Simulation summary

crystal & space group & case & method & r2SCAN-calculated nitrogen adsorption energy ΔE_N [eV] & r2SCAN-calculated oxygen adsorption energy ΔE_O [eV] & E_ads(N) − E_ads(O) (r2SCAN) [eV] \\
\hline
ReFeIr2 & P4/mmm & (102) surface, slab: large & DFT-r2SCAN & -0.66 & -0.67 & 0.01 \\
Tc3Ge(31-2) surface & C2/m, No. 12 & slab: large & DFT-r2SCAN & -1.65 & -1.08 & -0.57 \\
Pt3IrRh2OsNi2Co(105) surface & P4mm, No. 99 & slab: large & DFT-r2SCAN & -1.16 & -0.38 & -0.78 \\
Al2Fe2Mn(100) surface & Cmmm, No. 65 & slab: large & DFT-r2SCAN & -1.54 & -1.23 & -0.31 \\
Os3FeMn(001) surface & Cmcm, No. 63 & slab: large & DFT-r2SCAN & -1.21 & -0.78 & -0.43 \\
Co8Ir15Zn9 & P3m1 & (0001) surface, slab: large & DFT-r2SCAN & -0.78 & 0.15 & -0.92 \\